Computed values

[PBEsol] intermetallic HfCuAl in F-43m, cubic: heat of formation = -0.28 eV per atom
[PBE] magnesium hafnium tin oxide Mg2HfSnO6 in P4/mmm, tetragonal: heat of formation = -2.07 eV per atom
[PBEsol] intermetallic Pd3Ag3Sn2 in Pmm2, orthorhombic: heat of formation = -0.27 eV per atom
[PBE] ordered Ti0.5Hf0.5 in R-3m, rhombohedral (remark: doubtful: it includes the strain energy of another functional's geometry): heat of formation = 0.13 eV per atom
[r2SCAN] MnPSe3 in C2/m, monoclinic (remark: doubtful: it includes the strain energy of another functional's geometry): heat of formation = -0.51 eV per atom
[MACE-MPA-0 (machine-learned potential)] scandium thallium phosphide Sc2TlP3 in P-6m2, hexagonal: heat of formation = -0.72 eV per atom
[PBE+D3(BJ)] ordered AuBr0.5I0.5 in Amm2, orthorhombic: heat of formation = -0.12 eV per atom
[PET-MAD-S 1.6 (machine-learned potential)] titanium aluminum nitride TiAlN2 in P-4m2, tetragonal: heat of formation = -1.46 eV per atom
[PBEsol] V4C3Si in P6_3/mmc, hexagonal: heat of formation = -0.60 eV per atom
[PBEsol] intermetallic Hg3Sn in C2/m, monoclinic: heat of formation = -0.01 eV per atom
[PBEsol] TiNbN2 in P-6m2: heat of formation = -1.51 eV per atom
[PBEsol] lead zirconium oxide PbZrO3 in Pnma, orthorhombic: heat of formation = -2.55 eV per atom
[r2SCAN] ordered Cd0.5Hg0.5Te in P3m1, trigonal: heat of formation = -0.37 eV per atom
[PET-OMat-S (machine-learned potential)] hafnium tungsten niobium nitride HfWNb2N4 in P2/m, monoclinic: heat of formation = -0.88 eV per atom
[PBEsol] Mn2Ag4GaSn in R-3m (remark: doubtful: it includes the strain energy of another functional's geometry): heat of formation = 0.18 eV per atom
[PBEsol] ScAgOSe in I4_1md, tetragonal: heat of formation = -1.41 eV per atom
[PBE+rVV10L] AuCuIn2Sn6 in C2 (remark: doubtful: it includes the strain energy of another functional's geometry): heat of formation = -0.06 eV per atom
[LDA] rock-salt TiN: heat of formation = -2.19 eV per atom [experimental value: formation enthalpy = -338.1 kJ/mol (cubic, 298 K)]
[PBEsol] rubidium scandium titanium oxide RbScTiO4 in I4mm, tetragonal: heat of formation = -2.74 eV per atom
[r2SCAN] rhenium tungsten molybdenum sulfide ReWMo2S8 in P-6m2, hexagonal (remark: doubtful: it includes the strain energy of another functional's geometry): heat of formation = -0.78 eV per atom
[PBEsol] scandium bismuth aluminum oxide Sc2BiAlO6 in R3, rhombohedral: heat of formation = -2.86 eV per atom
[PBEsol] zinc-blende Si0.5Sn0.5: heat of formation = 0.14 eV per atom
[PBEsol] B2PSb in P3m1 (remark: doubtful: it includes the strain energy of another functional's geometry): heat of formation = 0.12 eV per atom
[LDA] tantalum carbide TaC in P-62m, hexagonal: heat of formation = -0.14 eV per atom [experimental value: TaC (phase not stated): formation enthalpy = -144.1 kJ/mol (single crystal, 298.15 K, extrapolated to x = 1 from TaC_x data, oxygen bomb calorimetry)]